Calculated properties

a free-standing (001) film of 2 cation layers cut from antipolar orthorhombic (Pbca) HfO2, indexed on a 10.0 × 5.2 × 5.0 Å cell, bare by r²SCAN+rVV10 (remark: not checked against measurements; the film left that phase as it relaxed, and what it became depends on the search) -> mean nearest-neighbor cation–anion distance in cation layer 1 from the surface (two-face average) 2.022 Å
unsupported 4-cation-layer Hf₀.₅Zr₀.₅O₂ (112) slab cleaved from the tetragonal P42/nmc phase, clean slab, Hf and Zr on alternating planes, indexed to a 3.6 × 3.6 × 5.2 Å bulk cell by r²SCAN+rVV10 (remark: not checked against measurements; the film left that phase as it relaxed, and what it became depends on the search) -> mean nearest-neighbor cation–anion distance in cation layer 1 from the surface (two-face average) 2.101 Å, mean nearest-neighbor cation–anion distance in cation layer 2 from the surface (two-face average) 2.122 Å
unsupported 6-cation-layer ZrO₂ (001) slab cleaved from the tetragonal P42/nmc phase, 2 adsorbed HCl per face per 26 Å² surface unit cell, indices based on a 3.6 × 3.6 × 5.2 Å unit cell by r²SCAN+rVV10 (remark: not checked against measurements) -> mean nearest-neighbor cation–anion distance in cation layer 1 from the surface (two-face average) 2.183 Å, mean nearest-neighbor cation–anion distance in cation layer 2 from the surface (two-face average) 2.156 Å, mean nearest-neighbor cation–anion distance in cation layer 3 from the surface (two-face average) 2.157 Å